Calculated properties

Bi2LuO4Cl (P4/mmm, No. 123)
functional: r²SCAN
shear modulus of elasticity: 43.1 GPa
Young's modulus of elasticity: 110 GPa
Poisson's ratio: 0.27
density: 8.76 g/cm^3
incompressibility K: 71.4 GPa
universal anisotropy index A^U: 1.9

MnMgNa2F6 (P2_1/c, No. 14)
functional: r2SCAN+U
ΔEf: -3.2 eV per atom

C20H22Br2N2O2 (P-1, No. 2)
functional: r2SCAN+rVV10
hydrostatic pressure coefficient of the energy gap: 66.1 meV/GPa
computed derivative of the band gap with respect to ln V: -0.88 eV
computed slope of the minimum direct gap vs. ln(V/V0): -0.94 eV
incompressibility K: 13.3 GPa

HoTbTl2S4 (P2/m, No. 10)
functional: HSE
remark: 4f levels left out
computed Eg: 2.0 eV

TiLaSb3 (Pbcm, No. 57), 121Sb nuclear gamma resonance (NGR) spectrum
functional: r2SCAN+rVV10
site-averaged isomer shift δIS (rel. to InSb): -0.09 mm/s

TcBr4 (P2/c, No. 13)
functional: HSE
computed Eg: 2.2 eV

TaTiN (P4/mmm, No. 123)
functional: HSE
computed band gap in the presence of spin-orbit coupling: 0.00 eV

C15H12ClN3O4 (Cc, No. 9)
functional: r2SCAN+rVV10
minimum H–N interatomic distance: 1.03 Å
minimum C–H interatomic distance: 1.08 Å
minimum O–N interatomic distance: 1.23 Å
minimum C–O interatomic distance: 1.24 Å
minimum C–N interatomic distance: 1.28 Å
nearest-neighbour spacing d(C–C): 1.37 Å

Ru4Al13 (C2/m)
functional: r²SCAN
⟨V_Bader⟩(Ru): 37.4 Å3
⟨V_Bader⟩(Al): 8.6 Å3

Ca5Pd6Si6 (Im-3m)
functional: r²SCAN
position of the reflectivity dip: 660 nm
R at the reflectance dip: 33 %

La6Si2C (P2_1/c, No. 14)
functional: r²SCAN
density: 5.51 g/cm^3

RhMg5Y (Cmcm, No. 63)
functional: r²SCAN
ħω_p: 4.01 eV
vF,rms: 5.83 ×10⁵ m/s
electrical resistivity times electron MFP: 19.2 ×10⁻¹⁶ Ω m²
minimum unscreened plasma frequency: 3.14 eV
highest plasma frequency ωp in any direction: 5.24 eV
best-axis ρλ: 12.5 ×10⁻¹⁶ Ω m²

C28H40B2N8Ni (P-1, No. 2)
functional: r2SCAN+rVV10 shifted to the HSE06 gap
refractive index at 589 nm for light polarized at 45° to a: 1.62
index of refraction at 37° to the b-axis for a wavelength of 589 nm: 1.69
589 nm refractive index for polarization 47° off the c-axis: 1.74

SnRb2Br5Cl (I4mm, No. 107), 119Sn nuclear gamma resonance (NGR) spectrum
functional: r2SCAN+rVV10
Sn Mössbauer isomer shift with respect to CaSnO3 or SnO2: 0.96 mm/s
Mössbauer quadrupole splitting of tin: 0.01 mm/s
electric field gradient Vzz at Sn: -0.117 ×10²¹ V/m²
asymmetry parameter η of the Sn EFG tensor: 0.00

Pu2RbF7 (Cmmm, No. 65)
functional: r2SCAN+U
magnetic moment: 0.0 μ_B/atom

Cu5Pd7La (Imm2, No. 44)
functional: r²SCAN
elastic constant C44: 49.2 GPa
elastic constant C55: 44.4 GPa
elastic constant C66: 44.8 GPa

CaGaBi2 (P4/nmm)
functional: r2SCAN+rVV10
reflectance at 450 nm: 64 %
reflectance at 550 nm: 64 %
reflectance at 633 nm: 64 %
reflectance at 650 nm: 63 %

InAgBaGe2 (I-4m2, No. 119)
functional: r²SCAN
ΔEf: -0.4 eV per atom

Os2Tb (P6_3/mmc, No. 194)
functional: r²SCAN
interband contribution to ε2 at 3 eV: 19
interband contribution to ε2 at 5 eV: 11

delafossite-type NbCuN2
functional: r²SCAN
electron band mass: 0.36 m₀

AlGa7La2 (P-4m2, No. 115)
functional: r²SCAN
density of electronic states at εF: 0.36 per eV per atom

Nd2NCl3 (Pbcn, No. 60)
functional: r²SCAN
B0: 56 GPa

MoW2TaB4 (Pmm2, No. 25)
functional: r²SCAN
average interband contribution to Im(ε) in the 800–2500 nm range: 46

KTlF2 (P21/m)
functional: r²SCAN
electron effective mass along the b axis: 0.32 m₀
electron effective mass along the c axis: 0.42 m₀
effective mass of electrons along the crystallographic a axis: 4.6 m₀